SnAg2Au2Sb (I4mm) by SevenNet-l3i5 (machine-learned potential) (remark: without LO-TO splitting) -> maximum zone-center phonon frequency (no LO-TO splitting) 127 cm^-1
IrCaRbH6 (F-43m) by N12 -> effective mass of electrons 0.71 m_e
GaB2As2Sb (I-4m2) by PET-OMAD-S (machine-learned potential) -> elastic tensor component C44 73.03 GPa, isotropic Poisson ratio (VRH) 0.237, empirical Vickers hardness estimate 9.032 GPa, polycrystalline longitudinal sound velocity 5.553 km s⁻¹, polycrystalline transverse sound velocity 3.258 km s⁻¹, Debye temperature from elastic constants 411.6 K
AuTiCl6 (P-1) by PBEsol+SOC -> magnetic moment per atom 0.06 μB/atom
SnPt6Nb (P4/mmm) by r²SCAN -> heat of formation -0.52 eV/atom
BaCaZnBi2 (Cmc21), +1% biaxial strain in the (001) plane by vdW-DF3-opt2 -> strain energy per atom 1.268 meV atom⁻¹, mean in-plane stress (negative in compression) 0.855 GPa
Ga3Sc2YN6 (P-3m1), fixed YSc2Al3N6 cell by r²SCAN -> computed bandgap energy 0.70 eV
Zn3Mg3S2Se4 (Cm), fixed Cd3Zn3S2Se4 cell by GGA-PBEsol (remark: without LO-TO splitting) -> maximum zone-center phonon frequency (no LO-TO splitting) 328 cm^-1